Crystal; Symmetry; Method; Remark; ΔH_f [eV/atom]
Na₅HCl₄; R-3m; r²SCAN-L; doubtful: it includes the strain energy of another functional's geometry; -1.66